Calculated properties

| formula | symmetry | theory | formation enthalpy [eV/atom] |
|---|---|---|---|
| trigonal SrLaPd$_2$As$_2$ | P$\bar{3}$m1, No. 164 | r2SCAN meta-GGA | -1.28 |